First-principles data

With r²SCAN+SOC, we obtain for the (110) surface of LaSc2Al3 [P4/mmm] (9.8 Å film) a DOS near EF (about ±0.2 eV) of 0.508 states/eV per atom. Calculations on the (100) surface of Cu3InSe4 [I-42m] (8.4 Å film) with HSE06 yield a DOS near EF (about ±0.2 eV) of 0.411 states/eV per atom. With HSE06, we obtain for the (001) surface of Sc5GeS4 [I4/m] (10.4 Å film) a DOS near EF (about ±0.2 eV) of 0.302 states/eV per atom. With PBEsol, we obtain for Ti5WRu4 [P4/mmm] a DOS near EF (about ±0.2 eV) of 0.488 states/eV per atom, a G_Hill of 107.1 GPa, a VRH-averaged elastic modulus E of 277.7 GPa, a C11 of 403.6 GPa, a C12 of 150.4 GPa and a C13 of 134.4 GPa. Calculations on tetragonal Hf4NbN5 [I4/m] with GAM yield a DOS near EF (about ±0.2 eV) of 0.264 states/eV per atom. With HSE06, we obtain for the hexagonal scandium monoselenide(11-20) surface [P-6m2] (12.6 Å thick layer) a DOS near EF (about ±0.2 eV) of 0.516 states/eV per atom. Calculations on the hexagonal LaScCu4(10-10) surface [P6/mmm] (3.7 Å thick layer) with rev-vdW-DF2 (remark: doubtful) yield a DOS near EF (about ±0.2 eV) of 0.980 states/eV per atom. With r2SCAN, we obtain for the tetragonal ordered Hf0.8Ti0.2N(110) surface [I4/m] (5.0 Å thick layer) a DOS near EF (about ±0.2 eV) of 0.436 states/eV per atom. Calculations on the tetragonal IrAl3(100) surface [P42/mnm] (16.3 Å thick layer) with r2SCAN yield a DOS near EF (about ±0.2 eV) of 0.328 states/eV per atom. Calculations on the orthorhombic Fe3N2(100) surface [Pnma] (11.4 Å thick layer) with HISS yield a DOS near EF (about ±0.2 eV) of 0.066 states/eV per atom, a DOS spin polarization near EF of -44.84 % and a largest single-site spin moment (m_max) of 3.221 μB. With PBEsol, we obtain for the trigonal HfNb2C3(10-10) surface [P-3m1] (11.0 Å thick layer) a DOS near EF (about ±0.2 eV) of 0.285 states/eV per atom. Calculations on the trigonal Ti3TaIn2(11-20) surface [P-3m1] (9.3 Å thick layer) with HISS yield a DOS near EF (about ±0.2 eV) of 0.627 states/eV per atom. With mBEEF, we obtain for the (10-10) surface of NiAs-type NbS [P63/mmc] (11.3 Å film) a DOS near EF (about ±0.2 eV) of 0.548 states/eV per atom. Calculations on the tetragonal Ti5Mn4Co(110) surface [P4/mmm] (6.2 Å thick layer) with r2SCAN (remark: doubtful) yield a DOS near EF (about ±0.2 eV) of 0.962 states/eV per atom, a DOS spin polarization near EF of -31.56 % and a largest single-site spin moment (m_max) of 3.327 μB. With r2SCAN, we obtain for a (11-20) thin film of La3ZnN (thickness ≈ 11 Å, indices referred to the ordered cell) a DOS near EF (about ±0.2 eV) of 0.819 states/eV per atom. With PBEsol, we obtain for Ti2Pd2Sn [R-3m] a DOS near EF (about ±0.2 eV) of 0.979 states/eV per atom, a DOS spin polarization near EF of 28.24 % and a largest single-site spin moment (m_max) of 0.566 μB. Calculations on the (10-10) surface of HfAuAl [P-62m] (11.7 Å film) with HSE06 yield a DOS near EF (about ±0.2 eV) of 0.477 states/eV per atom. Calculations on a (101) thin film of tantalum diarsenide (thickness ~10 Å, Ge replacing the outermost As atoms) with r2SCAN yield a DOS near EF (about ±0.2 eV) of 0.349 states/eV per atom. Calculations on a (11-20) thin film of Ca2LaAg2Ge2 (≈11-Å-thick layer with the outermost Ag substituted by Au, indices in the ordered crystal's lattice basis) with HSEsol yield a DOS near EF (about ±0.2 eV) of 0.398 states/eV per atom. Calculations on the trigonal Ag4CuIn(11-20) surface [P3m1] (7.3 Å thick layer) with HSE12 yield a DOS near EF (about ±0.2 eV) of 0.279 states/eV per atom. Calculations on the tetragonal Y2PdAg(110) surface [P4/mmm] (19.8 Å thick layer) with v2-sregTM (remark: doubtful) yield a DOS near EF (about ±0.2 eV) of 0.737 states/eV per atom. With MS-B86bl, we obtain for hexagonal Ag3Cu [P-6m2] a DOS near EF (about ±0.2 eV) of 0.293 states/eV per atom and an average band velocity magnitude at EF of 12.30 10⁵ m/s. With r2SCAN, we obtain for rhombohedral Zr2AlC [R-3m] a DOS near EF (about ±0.2 eV) of 0.301 states/eV per atom and an average band velocity magnitude at EF of 5.282 10⁵ m/s. With PBEsol, we obtain for a (110) thin film of Zr3Se (thickness ≈ 8 Å) a DOS near EF (about ±0.2 eV) of 1.065 states/eV per atom.